Calculated properties

Li₂Ba₃Zr(PO₄)₄ (P3̄, trigonal); DFT (r2SCAN); enthalpy of formation -2.99 eV per atom
Se₁₁S (C2, monoclinic); strained cells' stresses (r2SCAN+rVV10); input longitudinal modulus for the AMSET calculation 35 GPa
CsTl₄InAl₄Ge₅O₂₀ (P4̄, tetragonal); r2SCAN, on the structure from HSE06; high-frequency dielectric constant calculated with r2SCAN 2.84
OsVO₄ (Cmmm, orthorhombic); r2SCAN+U; shear modulus G 111 GPa; modulus of elasticity 290 GPa
Ge₉O₃N₁₀ (P2₁/m, monoclinic); hybrid DFT (HSE06); calculated E_gap 3.62 eV
In₂Sn₅Ir₄Te₆ (P1, triclinic); DFT (r2SCAN); K_0 86 GPa
ZrTiN2 (R-3m); r2SCAN+rVV10; shear modulus G 171 GPa; modulus of elasticity 425 GPa
Bi₂O₃ (Fd3̄m, cubic); r2SCAN+rVV10, quasi-harmonic to first order; r²SCAN orientation-averaged coefficient of linear thermal expansion at room temperature 13.5 ppm/°C; r2SCAN average linear TEC in the range 300–1000 K 14.0 ppm/°C; r2SCAN Grüneisen parameter γ at room temperature 0.81; constant-volume thermal pressure coefficient at room temperature from the r2SCAN functional 1.61 MPa/K; vs measured: Bi2O3 (α, P21/c): linear thermal expansion coefficient 14 10⁻⁶/K (298 to 1003 K, mean)
Mg₃Hf₂TiPt₆ (I4/mmm, tetragonal); DFT (r2SCAN); shear modulus G 42 GPa; modulus of elasticity 116 GPa
SnSb₄As₃ (P3̄m1, trigonal); DFT (r2SCAN); net magnetization 0.00 μ_B/atom
ScNb3O6 (P6322), (11-24) surface; DFT (r2SCAN); γ_surf 1.89 J m-2
Zr₃NbN₂(131) surface (Amm2, orthorhombic); DFT-PBEsol; γ_surf 2.41 J m-2